[r2SCAN+SOC] monoclinic Ca5LaN4 in C2/m, (010) slab, film thickness 7.2 Å (remark: doubtful: it includes the strain energy of another functional's geometry): surface energy = 0.92 J/m²
[LDA] rhombohedral IrKSe2 in R-3m, (11-20) slab, film thickness 11.6 Å (remark: doubtful: it includes the strain energy of another functional's geometry): surface energy = 0.96 J/m²
[PET-OMat-S+D3(BJ) (machine-learned potential)] monoclinic Cd2P4Sr3 in C2/m, (010) slab, film thickness 4.3 Å: surface energy = 0.91 J/m²
[BLYP] orthorhombic Cs3FH2 in Immm, (001) slab, film thickness 6.5 Å: surface energy = 0.23 J/m²
[WC] hexagonal BaKSb in P63/mmc, (11-20) slab, film thickness 6.0 Å (remark: doubtful: it includes the strain energy of another functional's geometry): surface energy = 0.40 J/m²
[r2SCAN+D4] rhombohedral Cd2HgSe5Zn2 in R3m, (11-20) slab, film thickness 4.2 Å (remark: doubtful: it includes the strain energy of another functional's geometry): surface energy = 0.34 J/m²
[MEAM (force field)] Ag5Cu4 in P31m, (10-10) surface, 12.4 Å film: surface energy = 0.92 J/m²
[PET-OMat-S (machine-learned potential)] L21 AlCo2Nb, (110) slab, film thickness 4.2 Å: surface energy = 1.98 J/m²